Calculated properties

crystal	system	theory	remark	result
gaseous BrF	name: bromine monofluoride	binary-encounter-Bethe (BEB) theory on G0W0 levels//ωB97X-D3(BJ)	not checked against measurements	k_iz (Maxwellian, T_e = 2 eV) 7.3e-17 m³/s; k_iz (Maxwellian, T_e = 3 eV) 7.2e-16 m³/s; k_iz (Maxwellian, T_e = 5 eV) 5.4e-15 m³/s; k_iz (Maxwellian, T_e = 10 eV) 3.1e-14 m³/s
gaseous Ag(C2H4)	name: (ethylene)silver	binary-encounter-Bethe (BEB) theory on G0W0 levels//ωB97X-D3(BJ)	not checked against measurements	k_iz (Maxwellian, T_e = 2 eV) 1.5e-15 m³/s; k_iz (Maxwellian, T_e = 3 eV) 6.3e-15 m³/s; k_iz (Maxwellian, T_e = 5 eV) 2.6e-14 m³/s; k_iz (Maxwellian, T_e = 10 eV) 1e-13 m³/s
gaseous InHMe	name: hydrido(methyl)indium	binary-encounter-Bethe (BEB) theory on G0W0 levels//ωB97X-D3(BJ)	not checked against measurements	k_iz (Maxwellian, T_e = 2 eV) 6.7e-16 m³/s; k_iz (Maxwellian, T_e = 3 eV) 3.6e-15 m³/s; k_iz (Maxwellian, T_e = 5 eV) 1.7e-14 m³/s; k_iz (Maxwellian, T_e = 10 eV) 7.1e-14 m³/s
gaseous AlO(OH)	name: hydroxooxoaluminium	binary-encounter-Bethe (BEB) theory on G0W0 levels//ωB97X-D3(BJ)	not checked against measurements	k_iz (Maxwellian, T_e = 2 eV) 2.1e-16 m³/s; k_iz (Maxwellian, T_e = 3 eV) 1.6e-15 m³/s; k_iz (Maxwellian, T_e = 5 eV) 1e-14 m³/s; k_iz (Maxwellian, T_e = 10 eV) 4.9e-14 m³/s
gaseous PbCl	name: lead monochloride	binary-encounter-Bethe (BEB) theory on G0W0 levels//ωB97X-D3(BJ)	not checked against measurements; too low, as an outer core shell is left out	k_iz (Maxwellian, T_e = 2 eV) 1e-15 m³/s; k_iz (Maxwellian, T_e = 3 eV) 5.1e-15 m³/s; k_iz (Maxwellian, T_e = 5 eV) 2.3e-14 m³/s; k_iz (Maxwellian, T_e = 10 eV) 8.6e-14 m³/s
gaseous ZnCl	name: zinc monochloride	binary-encounter-Bethe (BEB) theory on G0W0 levels//ωB97X-D3(BJ)	not checked against measurements	k_iz (Maxwellian, T_e = 2 eV) 2.7e-16 m³/s; k_iz (Maxwellian, T_e = 3 eV) 2e-15 m³/s; k_iz (Maxwellian, T_e = 5 eV) 1.2e-14 m³/s; k_iz (Maxwellian, T_e = 10 eV) 5.4e-14 m³/s
gaseous NbO(OH)	name: hydroxooxoniobium	binary-encounter-Bethe (BEB) theory on G0W0 levels//ωB97X-D3(BJ)	not checked against measurements	k_iz (Maxwellian, T_e = 2 eV) 6.7e-16 m³/s; k_iz (Maxwellian, T_e = 3 eV) 3.7e-15 m³/s; k_iz (Maxwellian, T_e = 5 eV) 1.8e-14 m³/s; k_iz (Maxwellian, T_e = 10 eV) 7.5e-14 m³/s
gaseous LuI	name: lutetium monoiodide	binary-encounter-Bethe (BEB) theory on G0W0 levels//ωB97X-D3(BJ)	not checked against measurements	k_iz (Maxwellian, T_e = 2 eV) 1.6e-15 m³/s; k_iz (Maxwellian, T_e = 3 eV) 8e-15 m³/s; k_iz (Maxwellian, T_e = 5 eV) 3.4e-14 m³/s; k_iz (Maxwellian, T_e = 10 eV) 1.2e-13 m³/s
gaseous Zn(allyl)Me	name: (allyl)(methyl)zinc	binary-encounter-Bethe (BEB) theory on G0W0 levels//ωB97X-D3(BJ)	not checked against measurements	k_iz (Maxwellian, T_e = 2 eV) 5e-16 m³/s; k_iz (Maxwellian, T_e = 3 eV) 3.6e-15 m³/s; k_iz (Maxwellian, T_e = 5 eV) 2.1e-14 m³/s; k_iz (Maxwellian, T_e = 10 eV) 1e-13 m³/s
gaseous MeCp	name: methylcyclopentadienyl radical	binary-encounter-Bethe (BEB) theory on Hartree-Fock orbitals with an ωB97M-V threshold	not checked against measurements; its ionization threshold is unsure	k_iz (Maxwellian, T_e = 2 eV) 6.3e-16 m³/s
gaseous Zr(OMe)3(OSiMe3)	name: trimethoxo(trimethylsiloxo)zirconium	binary-encounter-Bethe (BEB) theory on G0W0 levels//ωB97X-D3(BJ)	not checked against measurements	k_iz (Maxwellian, T_e = 2 eV) 7.1e-16 m³/s; k_iz (Maxwellian, T_e = 3 eV) 6.2e-15 m³/s; k_iz (Maxwellian, T_e = 5 eV) 4.2e-14 m³/s; k_iz (Maxwellian, T_e = 10 eV) 2.3e-13 m³/s
gaseous AlBr3(py)	name: tribromo(pyridine)aluminium	binary-encounter-Bethe (BEB) theory on G0W0 levels//ωB97X-D3(BJ)	not checked against measurements	k_iz (Maxwellian, T_e = 2 eV) 9.6e-16 m³/s; k_iz (Maxwellian, T_e = 3 eV) 7.6e-15 m³/s; k_iz (Maxwellian, T_e = 5 eV) 4.6e-14 m³/s; k_iz (Maxwellian, T_e = 10 eV) 2.2e-13 m³/s